Computed values

bare β-Si3N4(10-10), etch step COF2(g) → COF (on 1 N) + F (on 1 Si) (COF2 breaking its C-F bond), 1.32 nm² cell by r2SCAN+rVV10 (remark: not checked against measurements) -> pre-reaction adsorption energy (negative = favorable) -1.02 eV, energy of the product state with respect to the non-interacting reactants -2.04 eV
α-cristobalite SiO2(101) with a single-silanol density of 4.9 nm⁻², reaction Si-O-H* + LaCp3 → Si-O-La(C5H5)2* + CpH (next cycle's ligand exchange; following O-H* + SiCl4 → O-SiCl3* + HCl and then O-SiCl3* + H2O → O-SiCl2(OH)* + HCl and then O-SiCl2(OH)* + H2O → O-SiCl(OH)2* + HCl and then O-SiCl(OH)2* + H2O → O-Si(OH)3* + HCl; the grafted Si is bonded to one O of the surface), 1.63 nm² supercell by r2SCAN+rVV10 (remark: not checked against measurements) -> adsorption energy prior to reaction (negative values indicate binding) -1.46 eV, reaction energy from separated reactants to separated products -0.37 eV, E(separated products) − E(separated reactants) at the best site found -0.89 eV, ΔE (separated reactants → adsorbed products, before desorption) -1.16 eV, gaseous product desorption energy 0.79 eV
otherwise clean InN(11-20), reaction H2(g) + Cl* → H* + HCl(g) (exchange with a surface group; the molecule's H atom bonds to the surface group's Cl atom, and the rest of the molecule stays on the surface) at a surface In atom, a neighbouring N bears H, 1.40 nm² cell by r2SCAN+rVV10 (remark: not checked against measurements) -> adsorption energy prior to reaction, negative for binding -0.14 eV, reaction energy from separated reactants to separated products 1.29 eV
TiN(111), with a full layer of NH in the places of the next N, reaction N-TiBr3* + NH3 → N-TiBr2(NH2)* + HBr (co-reactant's ligand exchange; following N-H* + TiBr4 → N-TiBr3* + HBr; the grafted Ti is bonded to one N and two NH of the surface), 0.93 nm² cell by RPBE//r2SCAN+rVV10 (remark: not checked against measurements) -> adsorption energy prior to reaction, negative for binding -0.31 eV, reaction energy from separated reactants to separated products 0.89 eV, energy of the separated products relative to the separated reactants, at the best site found 0.90 eV, reaction energy ΔE, separated reactants → adsorbed products (before desorption) 1.14 eV, product desorption energy -0.24 eV
clean c(4×4)α-reconstructed GaAs(001) surface, reaction AsH2C(CH3)3(g) → AsHC(CH3)3* + H* (dissociative adsorption; AsHC(CH3)3 goes to the Ga atom and H to the As atom) at the two atoms of one dimer (bare Ga and bare As), site: central dimer of a block, cell area: 1.28 nm² by HSE06-D3(BJ)//r2SCAN+rVV10 (remark: not checked against measurements) -> adsorption energy prior to reaction, negative for binding -1.37 eV, overall reaction energy, from the separated reactants to the product -1.11 eV
dimer-reconstructed Si(100)-(2×1) surface with each dimer atom capped by one Cl, etch step (*Si)2(*SiCl)SnCl + Cl(g) → Sn-Cl-Si, with the radical bridging the two atoms whose bond has parted (Cl• breaking the Sn-Si back bond, from the Sn side; Sn in place of the reacting Si atom), 1.18 nm² surface cell by HSE06-D3(BJ)//r2SCAN+rVV10 (remark: not checked against measurements; without the halogen atom's spin-orbit coupling) -> pre-reaction adsorption energy, negative for a bound state -0.28 eV
glassy HfF4, ligand transfer F* + AlH(CH3)2 → H* + AlF(CH3)2, which hands H to a top Hf atom (originally bonded to 6 F), 1.39 nm² surface cell by rev-vdW-DF2//r2SCAN+rVV10 (remark: not checked against measurements; one site of one small amorphous model) -> pre-reaction adsorption energy, negative for a bound state -1.67 eV, reaction energy from the separated reactants to the separated products 0.39 eV, reaction energy before product desorption, relative to the separated reactants -1.19 eV, E_des of the gaseous product 1.59 eV
bare monoclinic ZrO2(001), etch step SF6(g) → F (on 2 Zr) + SF5 (on 1 O and 1 Zr) (SF6 breaking its S-F bond), 1.07 nm² cell by HSE06-D3(BJ)//r2SCAN+rVV10 (remark: not checked against measurements; the surface is metastable, as it has a lower form) -> pre-reaction adsorption energy, negative for a bound state -0.35 eV, reaction energy ΔE_r from the isolated reactants to the product -3.15 eV
surface-fluorinated bixbyite In2O3(111) (F coverage: 3.4 atoms/nm²), ligand transfer F* + SiHCl(CH3)2 → Cl* + SiHF(CH3)2, which hands Cl to a top In atom (originally bonded to 3 O and 3 F), 1.78 nm² surface cell by rev-vdW-DF2//r2SCAN+rVV10 (remark: not checked against measurements; the reagent may bind far more strongly at the surface's O) -> pre-reaction adsorption energy, negative for a bound state -0.37 eV
clean GaN(10-10) surface under −1.5% in-plane strain, reaction NH3(g) → NH2* + H* (dissociative adsorption; NH2 goes to the Ga atom and H to the N atom) at two bonded surface atoms (bare Ga and bare N), 1.28 nm² surface cell by ωB97M-V//r2SCAN+rVV10 (remark: not checked against measurements) -> adsorption energy prior to reaction, negative for binding -1.67 eV, product energy referenced to the separated reactants, at the energetically preferred site found -2.23 eV
fluorinated (-111)-oriented slab of monoclinic HfO2 with 18.3 × 10¹⁴ fluorine atoms per cm², etch step HBr(g) → Br (on 1 Hf) + H (on 1 O), with the surface's Hf-F and Hf-F formed, and O-Hf and Hf-F parted (HBr splitting its H-Br bond, starting over Hf and O), 1.31 nm² surface cell by rev-vdW-DF2//r2SCAN+rVV10 (remark: not checked against measurements; the surface is metastable, as it has a lower form) -> pre-reaction adsorption energy, negative for a bound state -0.24 eV, reaction energy ΔE_r from the isolated reactants to the product 0.79 eV
AlSb(110) surface without adsorbates, reaction PH3(g) → PH2* + H* (dissociative adsorption; PH2 goes to the Al atom and H to the Sb atom) at two bonded surface atoms (bare Al and bare Sb), 1.61 nm² surface cell by r2SCAN+rVV10 (remark: not checked against measurements) -> adsorption energy prior to reaction, negative for binding -0.99 eV, overall reaction energy, from the separated reactants to the product -0.20 eV, product energy referenced to the separated reactants, at the energetically preferred site found -0.55 eV
hydroxylated anatase-phase TiO2 (001), terminal OH site density 4.7 per nm², reaction OH* + EtOH → OEt* + H2O (surface group's replacement), 1.28 nm² surface cell by r2SCAN+rVV10 (remark: not checked against measurements) -> adsorption energy prior to reaction, negative for binding -0.85 eV, reaction energy from separated reactants to separated products -0.25 eV, reaction energy ΔE, separated reactants → adsorbed products (before desorption) -0.64 eV, product desorption energy 0.39 eV
(110)-oriented ZnF2 surface, ligand transfer F* + AlCl3 → Cl* + AlFCl2, which hands Cl to a top Zn atom (originally bonded to 5 F), 1.65 nm² surface cell by r2SCAN+rVV10 (remark: not checked against measurements) -> pre-reaction adsorption energy, negative for a bound state -2.89 eV, reaction energy from the separated reactants to the separated products -0.49 eV
dimer-reconstructed Ge(100)-(2×1) surface with each dimer atom capped by one I, etch step (*Ge)2(*GeI)GeI + Br(g) → (*Ge)2GeIBr + *GeI• (Br• breaking the Ge-Ge dimer bond), 1.28 nm² surface cell by HSE06-D3(BJ)//r2SCAN+rVV10 (remark: not checked against measurements; its electronic state is in doubt; the radical is already chemically bound; without the halogen atom's spin-orbit coupling) -> pre-reaction adsorption energy, negative for a bound state -0.56 eV
clean (110)-oriented InP surface, reaction Zn(C2H5)2(g) → ZnC2H5* + C2H5* (dissociative adsorption; ZnC2H5 goes to the P atom and C2H5 to the In atom) at two bonded surface atoms (bare In and bare P), 1.47 nm² supercell by RPBE//r2SCAN+rVV10 (remark: not checked against measurements) -> adsorption energy prior to reaction (negative values indicate binding) 0.32 eV, ΔE from reactants at infinite separation to product -0.39 eV
hydroxylated rutile SnO2(110) with 4.7 on-top OH and 4.7 bridging OH per square nanometre, reaction O-H* + SnCl2 → O-SnCl* + HCl (first ligand exchange), 1.29 nm² surface cell by HSE06-D3(BJ)//r2SCAN+rVV10 (remark: not checked against measurements; other bonds change too; sensitive to the slab's thickness) -> adsorption energy prior to reaction, negative for binding -1.50 eV
(100)-oriented LiF surface, ligand transfer F* + SiI(CH3)3 → I* + SiF(CH3)3, which hands I to a top Li atom (originally bonded to 5 F), 1.18 nm² surface cell by rev-vdW-DF2//r2SCAN+rVV10 (remark: not checked against measurements) -> pre-reaction adsorption energy, negative for a bound state -0.27 eV, reaction energy before product desorption, relative to the separated reactants 0.23 eV, net reaction energy including product desorption, relative to the separated reactants, for the lowest-energy surface form found 0.08 eV
a-Al2O3 surface, F surface density 7.2 nm⁻², ligand transfer F* + NbCl5 → Cl* + NbFCl4, which hands Cl to a top Al atom (originally bonded to 2 O and 2 F), 1.11 nm² surface cell by RPBE//r2SCAN+rVV10 (remark: not checked against measurements; one patch of a glass that a learned potential made; the surface is metastable, as it has a lower form) -> pre-reaction adsorption energy, negative for a bound state -0.05 eV, reaction energy from the separated reactants to the separated products 0.03 eV, reaction energy before product desorption, relative to the separated reactants 0.48 eV, E_des of the gaseous product -0.45 eV
hydroxylated wurtzite ZnO(0001) surface with a bridging OH density of 5.6 nm⁻², reaction O-H* + AlMe2(OiPr) → O-AlMe(OiPr)* + CH4 (first ligand exchange), 1.08 nm² surface cell by HSE06-D3(BJ)//r2SCAN+rVV10 (remark: not checked against measurements; the polar slab has an unscreened field) -> adsorption energy prior to reaction, negative for binding -3.17 eV, reaction energy from separated reactants to separated products -3.51 eV, energy of the separated products relative to the separated reactants, at the best site found -3.99 eV, reaction energy ΔE, separated reactants → adsorbed products (before desorption) -3.80 eV, product desorption energy 0.29 eV
m-WO3(001), clean surface, etch step Br2(g) → Br (on 1 O) + Br (on 1 W) (Br2 breaking its Br-Br bond), 1.08 nm² surface cell by RPBE//r2SCAN+rVV10 (remark: not checked against measurements) -> pre-reaction adsorption energy, negative for a bound state 0.26 eV, reaction energy ΔE_r from the isolated reactants to the product 2.03 eV
uncovered Cu(110) surface, reaction H2 → H* + H* (dissociative adsorption), 1.08 nm² surface cell by RPBE//r2SCAN+rVV10 (remark: not checked against measurements) -> adsorption energy prior to reaction, negative for binding 0.19 eV, overall reaction energy, from the separated reactants to the product -0.08 eV
chlorine-terminated Ge(001)-2×1 surface, reaction AsH3(g) + Cl* → AsH2* + HCl(g) (exchange with a surface group; the two bonds swap partners) at a surface Sn atom next to Ge, 2.56 nm² surface cell by HSE06-D3(BJ)//r2SCAN+rVV10 (remark: not checked against measurements) -> adsorption energy prior to reaction, negative for binding -0.28 eV, reaction energy from separated reactants to separated products -0.22 eV, reaction energy ΔE, separated reactants → adsorbed products (before desorption) -0.31 eV, product desorption energy 0.09 eV
otherwise H-terminated 3C-SiC(001)-(2×1) surface, reaction C3H8(g) → CH(CH3)2* + H* (dissociative adsorption) at the two atoms of one dimer (bare Si and bare Si), 1.52 nm² surface cell by r2SCAN+rVV10 (remark: not checked against measurements) -> adsorption energy prior to reaction, negative for binding -0.37 eV, overall reaction energy, from the separated reactants to the product -2.69 eV